Calculated properties

HISS gives the magnesium–vacancy complex (Mg_Ga–V_Ga) in beta-Ga₂O₃ [No. 12] (on a 4-coordinated Ga (⟨Ga–O⟩ = 1.84 Å) and a 6-coordinated Ga (⟨Ga–O⟩ = 2.00 Å), M = 1 μB (q = +1) and 2 μB (q = 0), metastable structure at q = +1, 0) (remark: the same atoms are lower as another defect; may be a broken-symmetry spin state; one charge is never the lowest (negative U); the pair isn't bound at some charges; this method missed its lab check) a (+/0) donor level above the valence band of 1.74 eV and a (+/0) donor level below the conduction band of 3.65 eV.

r2SCAN predicts that oxygen-site carbon (C_O) in HfO₂ [No. 29] (O site in a shell of 4 Hf, mean radius 2.18 Å, charge states +5 and +4 with net moments of 1 μB and 0 μB respectively) (remark: it has rearranged away from the named sites; one charge is never the lowest (negative U); an unsure charge correction; a lower structure may be missing; this method missed its lab check) has a (5+/4+) transition level above the valence band of 0.83 eV and a (5+/4+) transition level below the conduction band of 4.11 eV.